{"compound": "monoclinic Cu2PdSc8", "space_group": "No. 12", "system": "Ag incorporated on the Cu sublattice, Ag doping level: 12.5%", "method": "hybrid DFT (HSE06)", "electronic DOS in a window of about ±0.4 eV centered on the Fermi energy [states/eV per atom]": 0.609}
{"compound": "tetragonal Rh3Si", "space_group": "No. 140", "system": "Al incorporated on the Si sublattice, substitution level 1/8", "method": "HISS", "electronic DOS in a window of about ±0.4 eV centered on the Fermi energy [states/eV per atom]": 0.534}
{"compound": "trigonal La6RhSb2", "space_group": "No. 157", "system": "Pb incorporated on the Sb sublattice, substitution level 1/6", "method": "hybrid DFT (HSE06)", "electronic DOS in a window of about ±0.4 eV centered on the Fermi energy [states/eV per atom]": 0.961}
{"compound": "tetragonal Al3Sc12Ti", "space_group": "No. 123", "system": "La incorporated on the Sc sublattice (site 1 of 5), substitution level 1/24", "method": "SG4", "electronic DOS in a window of about ±0.4 eV centered on the Fermi energy [states/eV per atom]": 1.288}